Calculations on V(N(CH₃)₂)4 + CH₃ → V(CH₃NCH₂)(N(CH₃)₂)3 + CH₄ in the gas phase with transition-state theory with Eckart tunneling on PW6B95-D3(BJ)//ωB97X-D3(BJ) (remark: not checked against measurements) yield a log10 k_HPL at 100 °C (k in cm³/molecule/s) of -15.0, a log10 k_HPL at 200 °C (k in cm³/molecule/s) of -14.5, a log10 k_HPL at 300 °C (k in cm³/molecule/s) of -14.2 and a log10 k_HPL at 400 °C (k in cm³/molecule/s) of -13.9.
With transition-state theory with Eckart tunneling on CCSD(T)//ωB97X-D3(BJ), we obtain for the reaction of SiF₄ with (CH₃)₂NNH₂ to form SiF₃NHN(CH₃)₂ and HF in the gas phase (remark: the same calculation in ωB97M-V missed its lab check on rates) a log10 k_HPL at 100 °C (k in cm³/molecule/s) of -30.8, a log10 k_HPL at 200 °C (k in cm³/molecule/s) of -27.4, a log10 k_HPL at 300 °C (k in cm³/molecule/s) of -25.1 and a log10 k_HPL at 400 °C (k in cm³/molecule/s) of -23.5.
Calculations on the vapor-phase conversion of IrCl₃ to Ir(N(CH₃)₂)Cl₂ by protonolysis with HN(CH₃)₂ (byproduct HCl) with transition-state theory with Eckart tunneling on ωB97M-V//ωB97X-D3(BJ) (remark: this method missed its lab check on rates; needs a change of spin, so may be far slower; overstated, as the saddle lies below the reactants; the pair may be trapped as a complex; strong spin-orbit coupling is left out) yield a log10 of the HPL rate coefficient (cm³ molecule⁻¹ s⁻¹) on the triplet PES at 100 °C of -11.1, a log10 of the HPL rate coefficient (cm³ molecule⁻¹ s⁻¹) on the triplet PES at 200 °C of -11.8, a log10 of the HPL rate coefficient (cm³ molecule⁻¹ s⁻¹) on the triplet PES at 300 °C of -12.2 and a log10 of the HPL rate coefficient (cm³ molecule⁻¹ s⁻¹) on the triplet PES at 400 °C of -12.5.
Calculations on the gas-phase ligand-exchange reaction Hf(CH₃O)₄ + SiH₃N(CH₃)₂ → Hf(N(CH₃)₂)(CH₃O)₃ + SiH₃OCH₃ with transition-state theory with Eckart tunneling on PW6B95-D3(BJ)//ωB97X-D3(BJ) (remark: not checked against measurements; part of the path wasn't followed, so the barrier may be higher) yield a log10 k_HPL at 100 °C (k in cm³/molecule/s) of -18.6, a log10 k_HPL at 200 °C (k in cm³/molecule/s) of -17.9, a log10 k_HPL at 300 °C (k in cm³/molecule/s) of -17.3 and a log10 k_HPL at 400 °C (k in cm³/molecule/s) of -16.9.
With transition-state theory with Eckart tunneling on CCSD(T)//ωB97X-D3(BJ), we obtain for Pt(CH₃)₂(CO) + CH₃CH₂I → Pt(C₂H₅)(CH₃)₂I(CO) (gas phase, oxidative addition) (remark: the same calculation in ωB97M-V missed its lab check on rates; may be far slower at low pressure; backside and radical paths weren't searched; its basis overbinds saddles with such heavy atoms, so the barrier is probably too low) a log10 k_HPL at 100 °C (k in cm³/molecule/s) of -19.0, a log10 k_HPL at 200 °C (k in cm³/molecule/s) of -18.3, a log10 k_HPL at 300 °C (k in cm³/molecule/s) of -17.8 and a log10 k_HPL at 400 °C (k in cm³/molecule/s) of -17.4.
With transition-state theory with Eckart tunneling on CCSD(T)//ωB97X-D3(BJ), we obtain for the gas-phase addition OsO4 + HBr → OsO3(OH)Br (remark: not checked against measurements; may be far slower at low pressure; its basis overbinds saddles with such heavy atoms, so the barrier is probably too low) a log10 k_HPL at 100 °C (k in cm³/molecule/s) of -24.1, a log10 k_HPL at 200 °C (k in cm³/molecule/s) of -21.7, a log10 k_HPL at 300 °C (k in cm³/molecule/s) of -20.0 and a log10 k_HPL at 400 °C (k in cm³/molecule/s) of -18.8.
With transition-state theory with Eckart tunneling on ωB97M-V//ωB97X-D3(BJ), we obtain for the reaction of Hf(NH₂)I₃ with NH₃ to form Hf(NH₂)₂I₂ and HI in the gas phase (remark: this method missed its lab check on rates) a log10 k_HPL at 100 °C (k in cm³/molecule/s) of -23.4, a log10 k_HPL at 200 °C (k in cm³/molecule/s) of -21.5, a log10 k_HPL at 300 °C (k in cm³/molecule/s) of -20.1 and a log10 k_HPL at 400 °C (k in cm³/molecule/s) of -19.2.
Calculations on the gas-phase ligand exchange Ru(CH3)Cp(CO)2 + AlCl3 → Ru(CH3)Cl(CO)2 + AlCpCl2 with transition-state theory with Eckart tunneling on PBE0-D3(BJ)//ωB97X-D3(BJ) (remark: not checked against measurements; in ωB97M-V at 300 °C it's limited by the products' separation, so only an upper bound; a lower saddle may exist) yield a log10 k_HPL at 100 °C (k in cm³/molecule/s) of -29.0, a log10 k_HPL at 200 °C (k in cm³/molecule/s) of -24.3, a log10 k_HPL at 300 °C (k in cm³/molecule/s) of -21.3 and a log10 k_HPL at 400 °C (k in cm³/molecule/s) of -19.4.
With transition-state theory with Eckart tunneling on PBE0-D3(BJ)//ωB97X-D3(BJ), we obtain for the reaction of BCl(OCH₃)₂ with CH₃OH to form B(OCH₃)₃ and HCl in the gas phase (remark: the same calculation in ωB97M-V missed its lab check on rates) a log10 k_HPL at 100 °C (k in cm³/molecule/s) of -18.5, a log10 k_HPL at 200 °C (k in cm³/molecule/s) of -17.7, a log10 k_HPL at 300 °C (k in cm³/molecule/s) of -17.2 and a log10 k_HPL at 400 °C (k in cm³/molecule/s) of -16.8.
With transition-state theory with Eckart tunneling on PW6B95-D3(BJ)//ωB97X-D3(BJ), we obtain for the gas-phase oxidative addition Ir(acac)(cod) + CH4 → IrH(acac)(CH3)(cod) (acac: acetylacetonate, cod: 1,5-cyclooctadiene) (remark: the same calculation in ωB97M-V missed its lab check on rates; may be far slower at low pressure) a log10 k_HPL at 100 °C (k in cm³/molecule/s) of -33.0, a log10 k_HPL at 200 °C (k in cm³/molecule/s) of -28.8, a log10 k_HPL at 300 °C (k in cm³/molecule/s) of -25.9 and a log10 k_HPL at 400 °C (k in cm³/molecule/s) of -23.9.
With transition-state theory with Eckart tunneling on r2SCAN-D4//ωB97X-D3(BJ), we obtain for Ru(CH₂CHCH₂)₂ + CH₄ → RuH(CH₂CHCH₂)₂(CH₃) (gas phase, oxidative addition) (remark: the same calculation in ωB97M-V missed its lab check on rates; may be far slower at low pressure) a log10 k_HPL at 100 °C (k in cm³/molecule/s) of -15.3, a log10 k_HPL at 200 °C (k in cm³/molecule/s) of -14.9, a log10 k_HPL at 300 °C (k in cm³/molecule/s) of -14.5 and a log10 k_HPL at 400 °C (k in cm³/molecule/s) of -14.3.
With transition-state theory with Eckart tunneling on r2SCAN-D4//ωB97X-D3(BJ), we obtain for the gas-phase protonolysis Al(CH₃CH(CH₃)O)(CH₃O)(CH₃) + CH₃OH → Al(CH₃CH(CH₃)O)(CH₃O)₂ + CH₄ (remark: the same calculation in ωB97M-V missed its lab check on rates; overstated, as the saddle lies below the reactants) a log10 k_HPL at 100 °C (k in cm³/molecule/s) of -11.0, a log10 k_HPL at 200 °C (k in cm³/molecule/s) of -11.8, a log10 k_HPL at 300 °C (k in cm³/molecule/s) of -12.3 and a log10 k_HPL at 400 °C (k in cm³/molecule/s) of -12.7.
Calculations on the gas-phase oxidative addition Rh(EtCp) + CH4 → RhH(EtCp)(CH3) with transition-state theory with Eckart tunneling on PW6B95-D3(BJ)//ωB97X-D3(BJ) (remark: the same calculation in ωB97M-V missed its lab check on rates; needs a change of spin, so may be far slower; may be far slower at low pressure; a path in another spin may be far faster) yield a decadic logarithm of the infinite-pressure rate coefficient in cm³ s⁻¹ molecule⁻¹ for the singlet route at 100 °C of -15.3, a decadic logarithm of the infinite-pressure rate coefficient in cm³ s⁻¹ molecule⁻¹ for the singlet route at 200 °C of -14.9, a decadic logarithm of the infinite-pressure rate coefficient in cm³ s⁻¹ molecule⁻¹ for the singlet route at 300 °C of -14.6 and a decadic logarithm of the infinite-pressure rate coefficient in cm³ s⁻¹ molecule⁻¹ for the singlet route at 400 °C of -14.4.
Calculations on the gas-phase protolysis SiH(N(CH3)2)3 + N2H4 → Si(N(CH3)2)3(NHNH2) + H2 with transition-state theory with Eckart tunneling on PW6B95-D3(BJ)//ωB97X-D3(BJ) (remark: the same calculation in ωB97M-V missed its lab check on rates) yield a log10 k_HPL at 100 °C (k in cm³/molecule/s) of -35.5, a log10 k_HPL at 200 °C (k in cm³/molecule/s) of -31.3, a log10 k_HPL at 300 °C (k in cm³/molecule/s) of -28.5 and a log10 k_HPL at 400 °C (k in cm³/molecule/s) of -26.5.
Calculations on the gas-phase ligand exchange Rh(MeCp)(chd) + AlCl3 → Rh(chd)Cl + Al(MeCp)Cl2 (chd: 1,3-cyclohexadiene) with transition-state theory with Eckart tunneling on ωB97M-V//ωB97X-D3(BJ) (remark: not checked against measurements; in ωB97M-V at 300 °C it's limited by the products' separation, so only an upper bound; one step's saddle wasn't found in DFT; overstated, as the saddle lies below the reactants) yield a log10 k_HPL at 100 °C (k in cm³/molecule/s) of -27.8, a log10 k_HPL at 200 °C (k in cm³/molecule/s) of -23.7, a log10 k_HPL at 300 °C (k in cm³/molecule/s) of -21.1 and a log10 k_HPL at 400 °C (k in cm³/molecule/s) of -19.2.
With transition-state theory with Eckart tunneling on r2SCAN-D4//ωB97X-D3(BJ), we obtain for the gas-phase protonolysis Al(CH₃CH(CH₃)O)(CH₃)₂ + CH₃OH → Al(CH₃CH(CH₃)O)(CH₃O)(CH₃) + CH₄ (remark: the same calculation in ωB97M-V missed its lab check on rates; overstated, as the saddle lies below the reactants) a log10 k_HPL at 100 °C (k in cm³/molecule/s) of -11.2, a log10 k_HPL at 200 °C (k in cm³/molecule/s) of -12.0, a log10 k_HPL at 300 °C (k in cm³/molecule/s) of -12.5 and a log10 k_HPL at 400 °C (k in cm³/molecule/s) of -12.9.
With transition-state theory with Eckart tunneling on r2SCAN-D4//ωB97X-D3(BJ), we obtain for the abstraction reaction VOCl₃ + CH₃ → VOCl₂ + CH₃Cl in the gas phase (remark: not checked against measurements) a log10 k_HPL at 100 °C (k in cm³/molecule/s) of -12.4, a log10 k_HPL at 200 °C (k in cm³/molecule/s) of -12.3, a log10 k_HPL at 300 °C (k in cm³/molecule/s) of -12.3 and a log10 k_HPL at 400 °C (k in cm³/molecule/s) of -12.2.
With transition-state theory with Eckart tunneling on ωB97M-V//ωB97X-D3(BJ), we obtain for the vapor-phase conversion of HfF₄ to Hf(CH₃C(O)O)F₃ by protonolysis with CH₃C(O)OH (byproduct HF) (remark: this method missed its lab check on rates; overstated, as the saddle lies below the reactants) a log10 k_HPL at 100 °C (k in cm³/molecule/s) of -10.7, a log10 k_HPL at 200 °C (k in cm³/molecule/s) of -11.5, a log10 k_HPL at 300 °C (k in cm³/molecule/s) of -12.0 and a log10 k_HPL at 400 °C (k in cm³/molecule/s) of -12.3.
Calculations on the exchange reaction WF₆(g) + GeH₄(g) → WHF₅(g) + GeH₃F(g) with transition-state theory with Eckart tunneling on PBE0-D3(BJ)//ωB97X-D3(BJ) (remark: not checked against measurements) yield a log10 k_HPL at 100 °C (k in cm³/molecule/s) of -32.3, a log10 k_HPL at 200 °C (k in cm³/molecule/s) of -28.1, a log10 k_HPL at 300 °C (k in cm³/molecule/s) of -25.4 and a log10 k_HPL at 400 °C (k in cm³/molecule/s) of -23.5.
With transition-state theory with Eckart tunneling on ωB97M-V//ωB97X-D3(BJ), we obtain for the gas-phase abstraction Co(Me-amd)2 + H → Co(CH3NC(CH3)NCH2)(Me-amd) + H2 (Me-amd: N,N'-dimethylacetamidinate) (remark: not checked against measurements; spin-contaminated; part of the path wasn't followed, so the barrier may be higher; overstated, as the saddle lies below the reactants) a log10 k_HPL at 100 °C (k in cm³/molecule/s) of -11.1, a log10 k_HPL at 200 °C (k in cm³/molecule/s) of -11.3, a log10 k_HPL at 300 °C (k in cm³/molecule/s) of -11.3 and a log10 k_HPL at 400 °C (k in cm³/molecule/s) of -11.3.
With transition-state theory with Eckart tunneling on CCSD(T)//ωB97X-D3(BJ), we obtain for the reaction of SiBr₄ with PH₃ to form PH₂SiBr₃ and HBr in the gas phase (remark: the same calculation in ωB97M-V missed its lab check on rates; its basis overbinds saddles with such heavy atoms, so the barrier is probably too low) a log10 k_HPL at 100 °C (k in cm³/molecule/s) of -35.1, a log10 k_HPL at 200 °C (k in cm³/molecule/s) of -30.5, a log10 k_HPL at 300 °C (k in cm³/molecule/s) of -27.4 and a log10 k_HPL at 400 °C (k in cm³/molecule/s) of -25.3.
With transition-state theory with Eckart tunneling on r2SCAN-D4//ωB97X-D3(BJ), we obtain for the reaction of TiF₄ with CH₃CH₂OH to form Ti(CH₃CH₂O)F₃ and HF in the gas phase (remark: the same calculation in ωB97M-V missed its lab check on rates) a log10 k_HPL at 100 °C (k in cm³/molecule/s) of -15.1, a log10 k_HPL at 200 °C (k in cm³/molecule/s) of -14.9, a log10 k_HPL at 300 °C (k in cm³/molecule/s) of -14.8 and a log10 k_HPL at 400 °C (k in cm³/molecule/s) of -14.7.
With transition-state theory with Eckart tunneling on PW6B95-D3(BJ)//ωB97X-D3(BJ), we obtain for the gas-phase ligand exchange NbH3Cp2 + AlCl3 → NbH2Cp2Cl + AlHCl2 (remark: not checked against measurements; overstated, as the saddle lies below the reactants; the pair may be trapped as a complex) a log10 k_HPL at 100 °C (k in cm³/molecule/s) of -17.7, a log10 k_HPL at 200 °C (k in cm³/molecule/s) of -15.8, a log10 k_HPL at 300 °C (k in cm³/molecule/s) of -14.7 and a log10 k_HPL at 400 °C (k in cm³/molecule/s) of -14.3.
With transition-state theory with Eckart tunneling on ωB97M-V//ωB97X-D3(BJ), we obtain for the gas-phase protolysis WH2Cp2 + HN(CH3)2 → WH(N(CH3)2)Cp2 + H2 (remark: this method missed its lab check on rates) a log10 k_HPL at 100 °C (k in cm³/molecule/s) of -52.6, a log10 k_HPL at 200 °C (k in cm³/molecule/s) of -44.6, a log10 k_HPL at 300 °C (k in cm³/molecule/s) of -39.4 and a log10 k_HPL at 400 °C (k in cm³/molecule/s) of -35.7.
Calculations on the gas-phase ligand exchange BBr(CH3)2 + Al(CH3)3 → B(CH3)3 + Al(CH3)2Br with transition-state theory with Eckart tunneling on PW6B95-D3(BJ)//ωB97X-D3(BJ) (remark: not checked against measurements; overstated, as the saddle lies below the reactants) yield a log10 k_HPL at 100 °C (k in cm³/molecule/s) of -12.9, a log10 k_HPL at 200 °C (k in cm³/molecule/s) of -13.4, a log10 k_HPL at 300 °C (k in cm³/molecule/s) of -13.6 and a log10 k_HPL at 400 °C (k in cm³/molecule/s) of -13.8.
Calculations on the gas-phase silylation WH2Cp2 + Si2Cl6 → WH(SiCl3)Cp2 + SiHCl3 with transition-state theory with Eckart tunneling on r2SCAN-D4//ωB97X-D3(BJ) (remark: not checked against measurements; part of the path wasn't followed, so the barrier may be higher) yield a log10 k_HPL at 100 °C (k in cm³/molecule/s) of -28.0, a log10 k_HPL at 200 °C (k in cm³/molecule/s) of -25.5, a log10 k_HPL at 300 °C (k in cm³/molecule/s) of -23.8 and a log10 k_HPL at 400 °C (k in cm³/molecule/s) of -22.7.
Calculations on the gas-phase protolysis ZrCl2I2 + HI → ZrClI3 + HCl with transition-state theory with Eckart tunneling on r2SCAN-D4//ωB97X-D3(BJ) (remark: the same calculation in ωB97M-V missed its lab check on rates) yield a log10 k_HPL at 100 °C (k in cm³/molecule/s) of -17.3, a log10 k_HPL at 200 °C (k in cm³/molecule/s) of -16.5, a log10 k_HPL at 300 °C (k in cm³/molecule/s) of -15.9 and a log10 k_HPL at 400 °C (k in cm³/molecule/s) of -15.5.
Calculations on the reaction of BCl(OH)₂ with H₂O to form B(OH)₃ and HCl in the gas phase with transition-state theory with Eckart tunneling on PW6B95-D3(BJ)//ωB97X-D3(BJ) (remark: the same calculation in ωB97M-V missed its lab check on rates) yield a log10 k_HPL at 100 °C (k in cm³/molecule/s) of -20.5, a log10 k_HPL at 200 °C (k in cm³/molecule/s) of -19.0, a log10 k_HPL at 300 °C (k in cm³/molecule/s) of -17.9 and a log10 k_HPL at 400 °C (k in cm³/molecule/s) of -17.1.
Calculations on the gas-phase protolysis HfCl3I + HI → HfCl2I2 + HCl with transition-state theory with Eckart tunneling on CCSD(T)//ωB97X-D3(BJ) (remark: the same calculation in ωB97M-V missed its lab check on rates; its basis overbinds saddles with such heavy atoms, so the barrier is probably too low) yield a log10 k_HPL at 100 °C (k in cm³/molecule/s) of -18.6, a log10 k_HPL at 200 °C (k in cm³/molecule/s) of -17.4, a log10 k_HPL at 300 °C (k in cm³/molecule/s) of -16.6 and a log10 k_HPL at 400 °C (k in cm³/molecule/s) of -16.0.
With transition-state theory with Eckart tunneling on PBE0-D3(BJ)//ωB97X-D3(BJ), we obtain for the reaction of B(CH₃)₃ with CH₃CH₂OH to form B(CH₃)₂(OCH₂CH₃) and CH₄ in the gas phase (remark: the same calculation in ωB97M-V missed its lab check on rates) a log10 k_HPL at 100 °C (k in cm³/molecule/s) of -24.8, a log10 k_HPL at 200 °C (k in cm³/molecule/s) of -22.8, a log10 k_HPL at 300 °C (k in cm³/molecule/s) of -21.4 and a log10 k_HPL at 400 °C (k in cm³/molecule/s) of -20.4.
With transition-state theory with Eckart tunneling on CCSD(T)//ωB97X-D3(BJ), we obtain for the gas-phase ligand exchange SiHBr3 + BH3 → SiH2Br2 + BH2Br (remark: not checked against measurements; its basis overbinds saddles with such heavy atoms, so the barrier is probably too low) a log10 k_HPL at 100 °C (k in cm³/molecule/s) of -21.7, a log10 k_HPL at 200 °C (k in cm³/molecule/s) of -20.0, a log10 k_HPL at 300 °C (k in cm³/molecule/s) of -18.8 and a log10 k_HPL at 400 °C (k in cm³/molecule/s) of -17.9.
With transition-state theory with Eckart tunneling on r2SCAN-D4//ωB97X-D3(BJ), we obtain for the gas-phase abstraction Co(acac)2 + CH₃ → Co(CH₃C(O)CHC(CH₂)O)(acac) + CH₄ (acac: acetylacetonate) (remark: not checked against measurements) a log10 k_HPL at 100 °C (k in cm³/molecule/s) of -15.1, a log10 k_HPL at 200 °C (k in cm³/molecule/s) of -14.6, a log10 k_HPL at 300 °C (k in cm³/molecule/s) of -14.3 and a log10 k_HPL at 400 °C (k in cm³/molecule/s) of -14.0.